Computed values

## FeAg₂LuO₄ (space group C2/m)
r²SCAN results
mean electron effective mass: 1.31 m_e

## La₂BeAs₂Te (space group P-6m2)
r²SCAN results
mean electron effective mass: 0.71 m_e

## inverse spinel SnMg₂O₄ (space group Imma)
r²SCAN results
mean electron effective mass: 0.33 m_e

## NbTaLi₂O₆ (space group C2), +2% strain along [010], no Poisson relaxation
GGA-PBEsol results
remark: doubtful
mean electron effective mass: 2.30 m_e

## GeSi5N8 (space group Pm), -2% biaxial strain in the (010) plane
GGA-PBEsol results
mean electron effective mass: 0.50 m_e

## ScGe₂SbTe₅ (space group P3m1)
rev-vdW-DF2 results
remark: doubtful
mean electron effective mass: 0.26 m_e

## ZnCd₃Se₄ (space group P3m1), +3% shear, axes [11-20] and [1-100]
GGA-PBEsol results
mean electron effective mass: 0.05 m_e

## TaCuS₃ (space group Pnma), -1.2% (001) biaxial strain
GGA-PBEsol results
remark: doubtful: the gap is so narrow that the bands may be inverted
mean electron effective mass: 0.67 m_e

## Ti₂SrCaO₆ (space group Pmm2)
GGA-PBEsol results
mean electron effective mass: 0.59 m_e

## Hf₂InCsO₆ (space group P4/mmm), at 9 GPa
GGA-PBEsol results
mean electron effective mass: 0.27 m_e

## Zr₂S₃Se, two-dimensional crystal, ε_biax = -0.8% in plane
LDA (VWN) results
remark: doubtful
mean electron effective mass: 1.20 m_e

## W₄S₃Se₅ (space group Pm), +2.4% shear, axes [010] and [001]
LDA results
remark: doubtful
mean electron effective mass: 0.63 m_e

## moschelite (HgI), uniaxial strain ∥ [100]: -0.75%
LDA results
mean electron effective mass: 0.15 m_e

## MgSnCdO₃ (space group P4mm), at 6 GPa
PBE+D3(BJ) results
remark: doubtful
mean electron effective mass: 0.40 m_e

## ScGa₅N₆ (space group R3), with the lattice vectors of Ga₅AlN₆
GGA-PBEsol results
mean electron effective mass: 0.23 m_e

## Mg₄CdO₅ (space group I-4m2), +1.6% (001) biaxial strain
r2SCAN+rVV10 results
mean electron effective mass: 0.40 m_e